DFT results

Rh3ScO6 (P2/c), non-spin-polarized | DFT (r2SCAN) | E_form: -1.62 eV/atom